Simulation summary

Crystal	Space group	Case	Functional	Remark	Result
CuAl2	I4/mcm	C-O interstitial pair, θ phase structure, 96-site supercell, 2.75 Å apart, sharing 2 host neighbours, C beside 4 Al, O beside 4 Al	r²SCAN	not checked against measurements; may not be converged with the k-mesh	binding energy (positive if they attract) -0.059 eV
P42/nmc-phase HfO2 with 6.25% Al and 3.12% Ti cation substitution, compensated by vacancies on 1.56% of the O sites	-	stress-free, one quasi-random Hf29Al2TiO63 cell	r2SCAN+rVV10	this method missed its lab check; the tetragonal cell is distorted, and is tetragonal only on average	energy relative to the polar Pca21 phase -2.0 meV per formula unit
Sc dopant on the Al sublattice at the (11-20)-plane 180° domain wall in wurtzite AlN	-	the armchair inversion boundary, charge 0, one defect per 107 Å² of wall	r2SCAN on r2SCAN+rVV10 geometries	not checked against measurements	binding energy to the wall (positive if they attract) 0.038 eV; size of its energy difference between the two domains 0.000 eV
clean NiAl(110) slab	-	surface Al atom (bonded to 6 Ni and 4 Al, and to Cl of the adsorbate; 0.1 Å above the adsorbate-free surface's top heavy atom; one of 2 alike) beside reacted SiCl4 (split into Cl3Si (on Al and Ni) and Cl (on Al and Ni)), coverage 1.08 per nm²	r2SCAN ΔSCF on r2SCAN+rVV10 geometries	its lab check passed, but had no case like this; other products may be lower	core-level Al 2p3/2 binding-energy shift (relative to the substrate's own line) 0.40 eV; initial-state part of the Al 2p3/2 shift (relative to the substrate's own line) 0.60 eV; final-state (screening) part of the Al 2p3/2 shift (relative to the substrate's own line) -0.20 eV
Ta on W's site beside O on Se's site in free-standing monolayer 2H-WSe2	-	-	rev-vdW-DF2	not checked against measurements	formation energy when neutral (from bcc Ta, O2 gas, bcc W and solid Se) -2.67 eV
the aqueous cleavage of the Si-H bond of Si(OSiH3)2(SiH3)-H (a cluster model of silicon's native oxide) by water	-	3 further explicit waters, in pure water, associative path	r2SCAN-D4/SMD//B3LYP-D4	this method missed its lab check; the change with temperature is unreliable	log10 of the Eyring rate per bond in s⁻¹ (80 °C, in pure water) 0.5; log10 of the Eyring rate per bond in s⁻¹ (160 °C, in pure water) 1.0
clean Pt(111)	-	reaction HfCpCl3 → HfCl3* + C5H5* (HfCpCl3 = trichloro(cyclopentadienyl)hafnium), 1.07 nm² cell	RPBE//r2SCAN+rVV10	r2SCAN+rVV10 missed its lab check on barriers; a lower path may exist; its electronic state is in doubt; the saddle covers only part of the step	activation barrier (from the adsorbed state) 0.98 eV; transition-state energy (relative to the separated reactants) 1.61 eV
amorphous SiO2 of ordinary density, built by bond switching	-	reaction Si-O + NH3 → Si-NH2 + H-O of one molecule with one Si-O bond, mean over 3 typical bonds	rev-vdW-DF2 on r2SCAN+rVV10 geometries	barely checked against measurements; the glass is a bond-switching model; probably about 0.2 eV too low, to judge by coupled cluster on molecules; at some sites the attacked bond doesn't fully break	transition-state energy (relative to the free gas and the empty glass) 1.80 eV
reaction Hf(N(CH3)2)N* → HfN* + N(CH3)2* on Hf/N-terminated HfN(100)	-	-	r2SCAN+rVV10//rev-vdW-DF2	this method puts whole depositions too far uphill; the program warned about an electronic state	reaction energy (each species adsorbed separately) 0.68 eV
silylation channel of the gas-phase CuCl + SiH4 reaction leading to Cu(SiH3) + HCl	-	-	transition-state theory with Eckart tunneling on r2SCAN-D4//ωB97X-D3(BJ)	not checked against measurements	log10 of the rate constant in cm³ molecule⁻¹ s⁻¹ (100 °C, high-pressure limit) -17.4; log10 of the rate constant in cm³ molecule⁻¹ s⁻¹ (200 °C, high-pressure limit) -16.2; log10 of the rate constant in cm³ molecule⁻¹ s⁻¹ (300 °C, high-pressure limit) -15.3; log10 of the rate constant in cm³ molecule⁻¹ s⁻¹ (400 °C, high-pressure limit) -14.7
YAl3N4	Cm	Ni on the Y site (Ni_{Y}), an ordered alloy	r²SCAN	-	distance from the Ni atom to its nearest neighbour, N (charge -1) 1.98 Å; displacement of the Ni atom from the lattice site (charge -1) 0.06 Å
clean Ir(111)	-	ordered monolayer of the thiol C12H26S (R-SH → RS* + ½ H2, R = dodecyl)	optB88-vdW on rev-vdW-DF2 geometries	this kind of calculation missed its lab check	packing density with the lowest energy per molecule (out of 3.93, 4.49 and 5.24) 3.93 molecules/nm²
bare tetragonal W2N(001), of the β-Mo2N type	-	reaction SiMe3(NMe2) → C5H14NSi* + H* (by C-H scission, on the surface's metal atoms; SiMe3(NMe2) = (dimethylamino)trimethylsilane), 1.46 nm² cell	rev-vdW-DF2//r2SCAN+rVV10	r2SCAN+rVV10 missed its lab check on barriers; a structure isn't fully relaxed; its electronic state is in doubt; the slab has a lower form	activation barrier (from the adsorbed state) 0.53 eV; transition-state energy (relative to the separated reactants) -0.89 eV
gas-phase reaction AsH2(OSiMe3) → AsH + SiMe3(OH)	-	-	ωB97M-V//PBE0-D3(BJ)	not checked against measurements	reaction enthalpy at 298 K 131.3 kJ/mol; Gibbs energy of reaction at 298 K and 1 bar 87 kJ/mol; Gibbs energy of reaction at 500 K and 1 bar 56 kJ/mol; Gibbs energy of reaction at 700 K and 1 bar 24 kJ/mol
Mo	Im-3m	freestanding 0.67 nm thick membrane with (110) surface orientation, made, 3 atomic layers, with 7.1 F atoms/nm² adsorbed in an ordered layer on the top face, 300 K, current along [1-1-1]	r²SCAN	not checked against measurements	ballistic conductance per width (Fermi level shifted by -0.2 eV) 10.3 G₀/nm; ballistic conductance per width (Fermi level shifted by -0.1 eV) 8.57 G₀/nm; ballistic conductance per width (Fermi level shifted by +0.1 eV) 8.71 G₀/nm; ballistic conductance per width (Fermi level shifted by +0.2 eV) 9.96 G₀/nm
wurtzite GaN co-doped with Mg (25% of cation sites) and Ta (12.5% of cation sites)	-	stress-free, one quasi-random Ga30Mg12Ta6N48 cell, single domain	PBEsol	not checked against measurements	elastic constant C11 267 GPa; elastic constant C12 117 GPa; elastic constant C13 98 GPa; elastic constant C33 245 GPa; elastic constant C44 71 GPa
one He atom on free-standing monolayer 1H-MoS2 with two neighbouring S vacancies in the upper face	-	at the transition state for passing through	r2SCAN+rVV10	-	deformation energy of the sheet 1.21 eV; net spin moment 0.00 μB; size of the largest atomic moment that opposes the main one (in its PAW sphere) 0.68 μB; size of the largest atomic moment (in its PAW sphere) 0.68 μB
amorphous In-Ga-Zn oxide (In:Ga:Zn = 1:1:2)	-	O atom (bonded to 2 In and 1 Ga; 2.96 Å from the defect) at an O vacancy (charge 0; the missing O was bonded to 1 In, 1 Ga and 2 Zn; nearest metals Zn at 1.6 Å, Zn at 1.7 Å, In at 2.1 Å, Ga at 2.9 Å and Ga at 3.7 Å)	r²SCAN	not checked against measurements; a learned potential made the glass; includes a lasting rearrangement of the glass; with the core hole its sign may differ	initial-state O 1s binding-energy shift (relative to its element's mean in the defect-free film) -0.91 eV; initial-state O 1s binding-energy shift (relative to the same atom without the defect) 0.16 eV
gaseous TiCl(NMe2)⁻	-	doublet, anion of: chloro(dimethylamido)titanium	r2SCAN-D4//ωB97X-D3(BJ)	a ground state's spin is unsure	electronic energy of the quartet relative to the doublet -0.03 eV
reaction P(CF3)3⁺(g) → P(CF3)2(g) + CF3⁺(g)	-	-	ωB97M-V//ωB97X-D3(BJ)	not checked against measurements	dissociation energy at 0 K 1.22 eV
4H-SiC	-	complex of B on the Si site and a F interstitial (B_{Si}–F_{i}), 4H polytype, charge 0, on the Si site with 4 C at 1.89 to 1.90 Å, atom: B with 1 F at 1.52 Å and 3 C at 1.67 to 1.72 Å, part of the defect	HSE06 ΔSCF on r2SCAN geometries	such values missed their lab check, which had only other elements	core-level B 1s binding-energy shift (relative to B on Si's site at charge -1) 1.56 eV
Al	Fm-3m	Ti-B pair (Ti on Al's site and interstitial B), 108-site supercell, 2.18 Å apart, sharing 4 host neighbours, B beside 5 Al	r²SCAN	-	shortest B-Al distance 2.05 Å
clean Si(111)-2×2 with adatoms	-	reaction H2O(g) → OH* + H* (dissociative adsorption; OH goes to the Si adatom and H to the Si rest atom) at an adatom and the nearest rest atom (bare Si and bare Si), 1.54 nm² cell	HSE06-D3(BJ)//r2SCAN+rVV10	r2SCAN+rVV10 missed its lab check on barriers	activation barrier (from the adsorbed state) 0.19 eV; transition-state energy (relative to the separated reactants) -0.19 eV; reverse barrier 2.33 eV
N_O in low-density a-InGaZnO4 (5.24 g/cm³)	-	at an O site originally bonded to Ga at 1.83 Å, Zn at 1.98 Å, In at 2.05 Å, Fermi level at the conduction band minimum, against ½N2 and ½O2	r²SCAN	a learned potential made the glass; not checked against measurements, and a related check on crystals missed; one site in one model; the holes would rather be in the valence band	formation energy (charge +1) 6.17 eV
gas-phase dissociation TiCpH3 → TiCpH2 + H	-	-	ωB97M-V//ωB97X-D3(BJ)	not checked against measurements	bond dissociation energy at 0 K 2.28 eV
gas-phase electron-impact dissociative ionization PdI + e⁻ → I⁺ + Pd + 2e⁻	-	-	r2SCAN-D4//ωB97X-D3(BJ)	not checked against measurements; includes a large, rough spin-orbit shift	thermochemical threshold energy at 0 K 12.80 eV
Al3Zr	I4/mmm	exchange of a host Zr atom with a neighboring Zr vacancy, 4.09 Å jump with fractional vector 0, 0, -0.24, D023 structure	RPBE	not checked against measurements; may depend on the cell's size; the crystal distorts easily, so it may depend on the cell; another atom leaves its site on the way	energy barrier 5.63 eV
ZrTiAs	I4/mmm	r2SCAN structure	HSE06	-	product ρλ of resistivity and mean free path (constant mean free path, along a) 12.5 ×10⁻¹⁶ Ω m²; product ρλ of resistivity and mean free path (constant mean free path, along c) 41.9 ×10⁻¹⁶ Ω m²; product ρλ of resistivity and mean free path (constant mean free path, from the conductivity's mean over directions) 16.3 ×10⁻¹⁶ Ω m²
TiSi2	Cmcm	freestanding 0.46 nm thick membrane with (110) surface orientation, made, 8 atomic layers, both faces Si-terminated and cut 0.40 Å above the next Si layer, 300 K, current along [001]	RPBE on rescaled r2SCAN geometries	not checked against measurements	ballistic conductance per width (Fermi level shifted by -0.2 eV) 2.24 G₀/nm; ballistic conductance per width (Fermi level shifted by -0.1 eV) 3.25 G₀/nm; ballistic conductance per width (Fermi level shifted by +0.1 eV) 4.91 G₀/nm; ballistic conductance per width (Fermi level shifted by +0.2 eV) 4.36 G₀/nm
the reactant complex of the gas-phase protolysis TaI5 + N2H4 → Ta(NH2NH)I4 + HI	-	singlet	PW6B95-D3(BJ)//ωB97X-D3(BJ)	not checked against measurements	enthalpy at 298 K relative to the separated reactants -112.9 kJ/mol
hafnon (HfSiO4)	-	complex of F on the O site and a vacancy on the Hf sublattice (F_{O}–V_{Hf}), in its lowest form at each charge	r²SCAN	not checked against measurements	lowest principal value of the elastic dipole (positive if it expands the crystal) (charge -3, Fermi level at the valence band top) 10.2 eV; middle principal value of the elastic dipole (positive if it expands the crystal) (charge -3, Fermi level at the valence band top) 12.4 eV; highest principal value of the elastic dipole (positive if it expands the crystal) (charge -3, Fermi level at the valence band top) 21.5 eV
InGaZnO4 (space group R3m) doped with 3.1×10²¹ cm⁻³ S on 6.25% of the O sites	-	crystal with Ga and Zn in separate layers, periodic array of neutral dopants, site beside 1 Ga and 3 Zn, at the undoped r2SCAN lattice, site symmetry 3m, no spin-orbit coupling	TASK on r2SCAN geometries	the same calculation in HSE06 missed its lab check; another form is close in energy, and other methods may prefer it	theoretical change in the band gap on doping (between the host-like band edges) -0.210 eV